Simulation summary

Cu2O, doped with 10^18 cm⁻³ Na, grown at 600 °C with anion share 0.2 and 10^−2 bar of hydrogen, annealed at 400 °C by our DFT code (r2SCAN) (remark: hydrogen from H2 or its compound with the anion, whichever gives it the lower chemical potential) -> acceptor level 0.145 eV, log10 of the compensating charge per cm³ 13.69
700 °C-grown cubic GaN (anion share 1) Mg-doped to 10^17 cm⁻³ by VASP (PBEsol with hybrid band edges) -> acceptor level 0.127 eV